DFT results

| compound | space group | system | theory | remark | result |
|---|---|---|---|---|---|
| α-Al2O3 | R-3c | substitutional N impurity at the O site complexed with a substitutional Zr impurity at the Al site, in its lowest form at each charge | HSE06 | the supercell may bias an open shell's anisotropy; not checked against measurements | formation energy relative to the unstrained crystal at -1.5% hydrostatic volume strain, charge -1, Fermi energy at the valence band edge 367 meV; formation energy relative to the unstrained crystal at +1.5% hydrostatic volume strain, charge -1, Fermi energy at the valence band edge -358 meV; strain-induced shift in formation energy under -2% in-plane biaxial strain on (001), q = -1, EF = E_VBM 825 meV; strain-induced shift in formation energy under +2% in-plane biaxial strain on (001), q = -1, EF = E_VBM -1013 meV; strain-induced shift in formation energy for the lowest-energy defect orientation, uniaxial stress along [100], -1% strain, q = -1, EF = E_VBM 116 meV; strain-induced shift in formation energy for the lowest-energy defect orientation, uniaxial stress along [100], +1% strain, q = -1, EF = E_VBM -198 meV |
| Si | - | substitutional Se complexed with interstitial H, in its lowest form at each charge | HSE06 | - | hydrostatic strain-induced shift in formation energy for charge state q = 0 at ΔV/V = -1.5% 73 meV; hydrostatic strain-induced shift in formation energy for charge state q = 0 at ΔV/V = +1.5% -76 meV |
| ordered Hf0.5Zr0.5O2 | Pc | substitutional Al impurity at the Hf site complexed with a substitutional W impurity at the Hf site, an ordered alloy, in its lowest form at each charge | HSE06 | the supercell may bias an open shell's anisotropy; not checked against measurements | hydrostatic strain-induced shift in formation energy for charge state q = 0 at ΔV/V = -1.5% -154 meV; hydrostatic strain-induced shift in formation energy for charge state q = 0 at ΔV/V = +1.5% 129 meV; ΔE_form (-2% biaxial strain, (001) plane, q = 0) -304 meV; ΔEf (q = 0) at -1% strain under uniaxial stress along [100] -6 meV; ΔEf (q = 0) at +1% strain under uniaxial stress along [100] -18 meV |
| As1 Ga1 | - | substitutional Cu impurity at the Ga site complexed with a substitutional N impurity at the As site, in its lowest form at each charge | HSE06 | the spin is unsure | hydrostatic strain-induced shift in formation energy for charge state q = 0 at ΔV/V = -1.5% -234 meV; hydrostatic strain-induced shift in formation energy for charge state q = 0 at ΔV/V = +1.5% 222 meV; change in defect formation energy at -2% biaxial strain in the (001) plane, most favorable orientation, charge state 0 -403 meV; change in defect formation energy at -1% strain under uniaxial stress along [110] for charge state 0, most favorable orientation -122 meV; change in defect formation energy at +1% strain under uniaxial stress along [110] for charge state 0, most favorable orientation 50 meV |
| sinoite (Si2N2O) | - | substitutional Al impurity at the Si site complexed with interstitial H, in its lowest form at each charge | HSE06 | not checked against measurements | hydrostatic strain-induced shift in formation energy for charge state q = 0 at ΔV/V = -1.5% 53 meV; hydrostatic strain-induced shift in formation energy for charge state q = 0 at ΔV/V = +1.5% -68 meV; ΔE_form (-2% biaxial strain, (001) plane, q = 0) 81 meV; ΔE_form (+2% biaxial strain, (001) plane, q = 0) -200 meV; ΔEf (q = 0) at -1% strain under uniaxial stress along [100] 29 meV; ΔEf (q = 0) at +1% strain under uniaxial stress along [100] -37 meV |
| zinc-blende Si0.5Ge0.5 | F-43m | substitutional Re impurity at the Si site, an ordered alloy, in its lowest form at each charge | HSE06 | not checked against measurements | formation energy relative to the unstrained crystal at -1.5% hydrostatic volume strain, charge -1, Fermi energy at the valence band edge 24 meV; formation energy relative to the unstrained crystal at +1.5% hydrostatic volume strain, charge -1, Fermi energy at the valence band edge -22 meV; change in defect formation energy at -2% biaxial strain in the (001) plane, most favorable orientation, charge state -1, Fermi level at the VBM -71 meV; change in defect formation energy at +2% biaxial strain in the (001) plane, most favorable orientation, charge state -1, Fermi level at the VBM -220 meV; strain-induced shift in formation energy for the lowest-energy defect orientation, uniaxial stress along [110], -1% strain, q = -1, EF = E_VBM -63 meV; strain-induced shift in formation energy for the lowest-energy defect orientation, uniaxial stress along [110], +1% strain, q = -1, EF = E_VBM -52 meV |
| wurtzite GaN | P63mc | F on N's site next to Mn on Ga's site, in its lowest form at each charge | HSE06 | not checked against measurements | formation energy relative to the unstrained crystal at -1.5% hydrostatic volume strain, charge -1, Fermi energy at the valence band edge 158 meV; formation energy relative to the unstrained crystal at +1.5% hydrostatic volume strain, charge -1, Fermi energy at the valence band edge -165 meV; strain-induced shift in formation energy under -2% in-plane biaxial strain on (001), q = -1, EF = E_VBM -6 meV; strain-induced shift in formation energy for the lowest-energy defect orientation, uniaxial stress along [100], -1% strain, q = -1, EF = E_VBM -67 meV; strain-induced shift in formation energy for the lowest-energy defect orientation, uniaxial stress along [100], +1% strain, q = -1, EF = E_VBM -72 meV |
| o-HfO2 | Pca21 | substitutional Sr impurity at the Hf site complexed with a substitutional Sr impurity at the Hf site, in its lowest form at each charge | HSE06 | the supercell may bias an open shell's anisotropy; not checked against measurements | hydrostatic strain-induced shift in formation energy for charge state q = 0 at ΔV/V = -1.5% 573 meV; hydrostatic strain-induced shift in formation energy for charge state q = 0 at ΔV/V = +1.5% -564 meV; ΔE_form (-2% biaxial strain, (001) plane, q = 0) 870 meV; ΔE_form (+2% biaxial strain, (001) plane, q = 0) -891 meV; ΔEf (q = 0) at -1% strain under uniaxial stress along [100] 93 meV; ΔEf (q = 0) at +1% strain under uniaxial stress along [100] -99 meV |
| ZrSiO4 | I41/amd | La on Zr's site next to Y on Zr's site, in its lowest form at each charge | HSE06 | the supercell may bias an open shell's anisotropy; not checked against measurements | formation energy relative to the unstrained crystal at -1.5% hydrostatic volume strain, charge -1, Fermi energy at the valence band edge 546 meV; formation energy relative to the unstrained crystal at +1.5% hydrostatic volume strain, charge -1, Fermi energy at the valence band edge -541 meV; strain-induced shift in formation energy under -2% in-plane biaxial strain on (001), q = -1, EF = E_VBM 901 meV; strain-induced shift in formation energy for the lowest-energy defect orientation, uniaxial stress along [100], -1% strain, q = -1, EF = E_VBM 192 meV; strain-induced shift in formation energy for the lowest-energy defect orientation, uniaxial stress along [100], +1% strain, q = -1, EF = E_VBM -208 meV |
| low quartz (SiO2) | - | substitutional Ge impurity at the Si site complexed with interstitial F, in its lowest form at each charge | HSE06 | not checked against measurements | formation energy relative to the unstrained crystal at -1.5% hydrostatic volume strain, charge -1, Fermi energy at the valence band edge 80 meV; formation energy relative to the unstrained crystal at +1.5% hydrostatic volume strain, charge -1, Fermi energy at the valence band edge -81 meV; strain-induced shift in formation energy under -2% in-plane biaxial strain on (001), q = -1, EF = E_VBM 279 meV; strain-induced shift in formation energy for the lowest-energy defect orientation, uniaxial stress along [100], -1% strain, q = -1, EF = E_VBM 45 meV; strain-induced shift in formation energy for the lowest-energy defect orientation, uniaxial stress along [100], +1% strain, q = -1, EF = E_VBM -92 meV |
| zircon-type HfSiO4 | - | substitutional La impurity at the Hf site complexed with a Si-on-Hf antisite, in its lowest form at each charge | HSE06 | the supercell may bias an open shell's anisotropy; not checked against measurements | formation energy relative to the unstrained crystal at -1.5% hydrostatic volume strain, charge -2, Fermi energy at the valence band edge 447 meV; formation energy relative to the unstrained crystal at +1.5% hydrostatic volume strain, charge -2, Fermi energy at the valence band edge -471 meV; strain-induced shift in formation energy under +2% in-plane biaxial strain on (001), q = -2, EF = E_VBM -945 meV; strain-induced shift in formation energy for the lowest-energy defect orientation, uniaxial stress along [100], -1% strain, q = -2, EF = E_VBM 194 meV; strain-induced shift in formation energy for the lowest-energy defect orientation, uniaxial stress along [100], +1% strain, q = -2, EF = E_VBM -222 meV |
| beta-Si3N4 | - | substitutional C impurity at the Si site complexed with a substitutional Ti impurity at the Si site, in its lowest form at each charge | HSE06 | not checked against measurements | hydrostatic strain-induced shift in formation energy for charge state q = 0 at ΔV/V = -1.5% -119 meV; hydrostatic strain-induced shift in formation energy for charge state q = 0 at ΔV/V = +1.5% 111 meV; ΔE_form (-2% biaxial strain, (001) plane, q = 0) -347 meV; ΔE_form (+2% biaxial strain, (001) plane, q = 0) 245 meV; change in defect formation energy at -1% strain under uniaxial stress along [100] for charge state 0, most favorable orientation -92 meV; change in defect formation energy at +1% strain under uniaxial stress along [100] for charge state 0, most favorable orientation -39 meV |
| zinc-blende InP | F-43m | Cd on In's site next to Se on P's site, in its lowest form at each charge | HSE06 | - | hydrostatic strain-induced shift in formation energy for charge state q = 0 at ΔV/V = -1.5% 44 meV; hydrostatic strain-induced shift in formation energy for charge state q = 0 at ΔV/V = +1.5% -44 meV; change in defect formation energy at -2% biaxial strain in the (001) plane, most favorable orientation, charge state 0 47 meV; change in defect formation energy at +2% biaxial strain in the (001) plane, most favorable orientation, charge state 0 -62 meV; change in defect formation energy at -1% strain under uniaxial stress along [110] for charge state 0, most favorable orientation 11 meV; change in defect formation energy at +1% strain under uniaxial stress along [110] for charge state 0, most favorable orientation -16 meV |
| O1 Zn1 | - | substitutional Ag impurity at the Zn site complexed with an O vacancy, in its lowest form at each charge | HSE06 | not checked against measurements | formation energy relative to the unstrained crystal at -1.5% hydrostatic volume strain, charge -1, Fermi energy at the valence band edge -50 meV; formation energy relative to the unstrained crystal at +1.5% hydrostatic volume strain, charge -1, Fermi energy at the valence band edge 36 meV; strain-induced shift in formation energy under -2% in-plane biaxial strain on (001), q = -1, EF = E_VBM -124 meV; strain-induced shift in formation energy under +2% in-plane biaxial strain on (001), q = -1, EF = E_VBM 87 meV; strain-induced shift in formation energy for the lowest-energy defect orientation, uniaxial stress along [100], -1% strain, q = -1, EF = E_VBM -33 meV; strain-induced shift in formation energy for the lowest-energy defect orientation, uniaxial stress along [100], +1% strain, q = -1, EF = E_VBM -4 meV |
| beta-Ga2O3 | - | substitutional Be impurity at the Ga site complexed with a substitutional S impurity at the O site, in its lowest form at each charge | HSE06 | not checked against measurements | formation energy relative to the unstrained crystal at -1.5% hydrostatic volume strain, charge +1, Fermi energy at the valence band edge 24 meV; formation energy relative to the unstrained crystal at +1.5% hydrostatic volume strain, charge +1, Fermi energy at the valence band edge -28 meV; strain-induced shift in formation energy under -2% in-plane biaxial strain on (001), q = +1, EF = E_VBM -167 meV; strain-induced shift in formation energy under +2% in-plane biaxial strain on (001), q = +1, EF = E_VBM 247 meV; change in defect formation energy at -1% strain under uniaxial stress along [100], charge state +1, Fermi level at the VBM -72 meV; change in defect formation energy at +1% strain under uniaxial stress along [100], charge state +1, Fermi level at the VBM 74 meV |
| zinc-blende ZnS | F-43m | substitutional Ag impurity at the Zn site, in its lowest form at each charge | HSE06 | a charge isn't stable at this strain; not checked against measurements | formation energy relative to the unstrained crystal at -1.5% hydrostatic volume strain, charge +1, Fermi energy at the valence band edge 56 meV; change in defect formation energy at -2% biaxial strain in the (001) plane, most favorable orientation, charge state +1, Fermi level at the VBM 2 meV; change in defect formation energy at +2% biaxial strain in the (001) plane, most favorable orientation, charge state +1, Fermi level at the VBM -28 meV; strain-induced shift in formation energy for the lowest-energy defect orientation, uniaxial stress along [110], -1% strain, q = +1, EF = E_VBM 44 meV; strain-induced shift in formation energy for the lowest-energy defect orientation, uniaxial stress along [110], +1% strain, q = +1, EF = E_VBM -30 meV |
| Al1 N1 | - | substitutional Ge impurity at the Al site complexed with a substitutional Hf impurity at the Al site, in its lowest form at each charge | HSE06 | not checked against measurements | formation energy relative to the unstrained crystal at -1.5% hydrostatic volume strain, charge -1, Fermi energy at the valence band edge 310 meV; formation energy relative to the unstrained crystal at +1.5% hydrostatic volume strain, charge -1, Fermi energy at the valence band edge -305 meV; strain-induced shift in formation energy under -2% in-plane biaxial strain on (001), q = -1, EF = E_VBM 727 meV; strain-induced shift in formation energy under +2% in-plane biaxial strain on (001), q = -1, EF = E_VBM -760 meV; strain-induced shift in formation energy for the lowest-energy defect orientation, uniaxial stress along [100], -1% strain, q = -1, EF = E_VBM 131 meV; strain-induced shift in formation energy for the lowest-energy defect orientation, uniaxial stress along [100], +1% strain, q = -1, EF = E_VBM -140 meV |
| Cd1 Te1 | - | substitutional Ti impurity at the Cd site, in its lowest form at each charge | HSE06 | not checked against measurements | formation energy relative to the unstrained crystal at -1.5% hydrostatic volume strain, charge +1, Fermi energy at the valence band edge -1 meV; formation energy relative to the unstrained crystal at +1.5% hydrostatic volume strain, charge +1, Fermi energy at the valence band edge 1 meV; change in defect formation energy at -2% biaxial strain in the (001) plane, most favorable orientation, charge state +1, Fermi level at the VBM 33 meV; change in defect formation energy at +2% biaxial strain in the (001) plane, most favorable orientation, charge state +1, Fermi level at the VBM 79 meV; strain-induced shift in formation energy for the lowest-energy defect orientation, uniaxial stress along [110], -1% strain, q = +1, EF = E_VBM 35 meV; strain-induced shift in formation energy for the lowest-energy defect orientation, uniaxial stress along [110], +1% strain, q = +1, EF = E_VBM 21 meV |
| Mg1 O1 | - | substitutional Ti impurity at the Mg site complexed with interstitial H, in its lowest form at each charge | HSE06 | not checked against measurements | formation energy relative to the unstrained crystal at -1.5% hydrostatic volume strain, charge +1, Fermi energy at the valence band edge 86 meV; formation energy relative to the unstrained crystal at +1.5% hydrostatic volume strain, charge +1, Fermi energy at the valence band edge -82 meV; change in defect formation energy at -2% biaxial strain in the (001) plane, most favorable orientation, charge state +1, Fermi level at the VBM 195 meV; change in defect formation energy at +2% biaxial strain in the (001) plane, most favorable orientation, charge state +1, Fermi level at the VBM -134 meV; strain-induced shift in formation energy for the lowest-energy defect orientation, uniaxial stress along [110], -1% strain, q = +1, EF = E_VBM 52 meV; strain-induced shift in formation energy for the lowest-energy defect orientation, uniaxial stress along [110], +1% strain, q = +1, EF = E_VBM -8 meV |
| Te1 Zn1 | - | substitutional Sb impurity at the Zn site, in its lowest form at each charge | HSE06 | not checked against measurements | formation energy relative to the unstrained crystal at -1.5% hydrostatic volume strain, charge +1, Fermi energy at the valence band edge 130 meV; formation energy relative to the unstrained crystal at +1.5% hydrostatic volume strain, charge +1, Fermi energy at the valence band edge -125 meV; change in defect formation energy at -2% biaxial strain in the (001) plane, most favorable orientation, charge state +1, Fermi level at the VBM 211 meV; change in defect formation energy at +2% biaxial strain in the (001) plane, most favorable orientation, charge state +1, Fermi level at the VBM -65 meV; strain-induced shift in formation energy for the lowest-energy defect orientation, uniaxial stress along [110], -1% strain, q = +1, EF = E_VBM 82 meV; strain-induced shift in formation energy for the lowest-energy defect orientation, uniaxial stress along [110], +1% strain, q = +1, EF = E_VBM -20 meV |
| cubic Sc2O3 | - | substitutional Mg impurity at the Sc site complexed with a substitutional Mg impurity at the Sc site, in its lowest form at each charge | HSE06 | the pair may not be bound; not checked against measurements | formation energy relative to the unstrained crystal at -1.5% hydrostatic volume strain, charge -2, Fermi energy at the valence band edge -13 meV; formation energy relative to the unstrained crystal at +1.5% hydrostatic volume strain, charge -2, Fermi energy at the valence band edge 2 meV; change in defect formation energy at -2% biaxial strain in the (001) plane, most favorable orientation, charge state -2, Fermi level at the VBM -180 meV; change in defect formation energy at +2% biaxial strain in the (001) plane, most favorable orientation, charge state -2, Fermi level at the VBM -211 meV; strain-induced shift in formation energy for the lowest-energy defect orientation, uniaxial stress along [110], -1% strain, q = -2, EF = E_VBM -44 meV; strain-induced shift in formation energy for the lowest-energy defect orientation, uniaxial stress along [110], +1% strain, q = -2, EF = E_VBM -43 meV |
| 4H-SiC | - | substitutional Ga impurity at the Si site complexed with interstitial H, in its lowest form at each charge | HSE06 | not checked against measurements | hydrostatic strain-induced shift in formation energy for charge state q = 0 at ΔV/V = -1.5% 161 meV; hydrostatic strain-induced shift in formation energy for charge state q = 0 at ΔV/V = +1.5% -162 meV; ΔE_form (-2% biaxial strain, (001) plane, q = 0) 340 meV; change in defect formation energy at -1% strain under uniaxial stress along [100] for charge state 0, most favorable orientation 40 meV; change in defect formation energy at +1% strain under uniaxial stress along [100] for charge state 0, most favorable orientation -111 meV |
| A-La2O3 | - | substitutional Si impurity at the La site complexed with a substitutional Y impurity at the La site, in its lowest form at each charge | HSE06 | not checked against measurements | formation energy relative to the unstrained crystal at -1.5% hydrostatic volume strain, charge +1, Fermi energy at the valence band edge -76 meV; formation energy relative to the unstrained crystal at +1.5% hydrostatic volume strain, charge +1, Fermi energy at the valence band edge 47 meV; strain-induced shift in formation energy under -2% in-plane biaxial strain on (001), q = +1, EF = E_VBM -777 meV; strain-induced shift in formation energy under +2% in-plane biaxial strain on (001), q = +1, EF = E_VBM 627 meV; change in defect formation energy at -1% strain under uniaxial stress along [100], charge state +1, Fermi level at the VBM -33 meV; change in defect formation energy at +1% strain under uniaxial stress along [100], charge state +1, Fermi level at the VBM 62 meV |
| Ga1 P1 | - | substitutional Si impurity at the Ga site complexed with a substitutional Te impurity at the P site, in its lowest form at each charge | HSE06 | not checked against measurements | hydrostatic strain-induced shift in formation energy for charge state q = 0 at ΔV/V = -1.5% 99 meV; hydrostatic strain-induced shift in formation energy for charge state q = 0 at ΔV/V = +1.5% -99 meV; change in defect formation energy at -2% biaxial strain in the (001) plane, most favorable orientation, charge state 0 141 meV; change in defect formation energy at +2% biaxial strain in the (001) plane, most favorable orientation, charge state 0 -160 meV; change in defect formation energy at -1% strain under uniaxial stress along [110] for charge state 0, most favorable orientation 21 meV; change in defect formation energy at +1% strain under uniaxial stress along [110] for charge state 0, most favorable orientation -53 meV |